DFT results

We ran r²SCAN on the (001) surface of CsBI4 (space group Pnma) and found that its ionization energy is 6.14 eV.

When a (100)-oriented surface of cubic beryllium aluminium oxide (space group Fd-3m) is calculated with r²SCAN, the ionization energy is 6.48 eV.

When a (100)-oriented surface of tetragonal BaCuCdAlSe4 (space group I-4) is calculated with r2SCAN+rVV10, the ionization energy is 5.22 eV.

We ran r2SCAN+rVV10 on a (0001)-oriented surface of trigonal TlZr3F13 (space group P-3m1) and found that its ionization energy is 6.96 eV.

We ran r²SCAN on the (010) surface of CdCr3S4 (space group Pmn21) and found that its ionization energy is 4.60 eV.

We ran r²SCAN on the (100) surface of Ca21Bi8Br18 (space group Fm-3m) and found that its ionization energy is 4.23 eV.

We ran r2SCAN+rVV10 on the (001) surface of Cs4Pt(N3)2 (space group I-42d) and found that its ionization energy is 3.17 eV.

When a (001)-oriented surface of triclinic niobium oxide phosphate (space group P-1) is calculated with r²SCAN, the ionization energy is 9.14 eV.

When a (010)-oriented surface of monoclinic sodium carbodiimide (space group C2/m) is calculated with r²SCAN, the ionization energy is 4.57 eV.

When the (001) surface of KMo3O8 (space group C2/c) is calculated with r2SCAN+U, the ionization energy is 4.99 eV.

When a (11-2)-oriented surface of monoclinic Sn2Ge (space group C2/m) is calculated with r²SCAN, the ionization energy is 4.60 eV.

We ran r²SCAN on a (10-12)-oriented surface of trigonal La2Re3O9 (space group P-3c1) and found that its ionization energy is 3.80 eV.

We ran r2SCAN+rVV10 on the (101) surface of needle-like SrHfSe3 (space group Pnma) and found that its ionization energy is 5.54 eV.

When a (100)-oriented surface of orthorhombic P3O7 (space group Pnma) is calculated with r2SCAN+rVV10, the ionization energy is 9.39 eV.

When a (110)-oriented surface of chalcopyrite CGSe is calculated with r²SCAN, the ionization energy is 5.28 eV.

We ran r2SCAN+U on the (11-20) surface of MnHfO3 (space group R3c) and found that its ionization energy is 5.72 eV.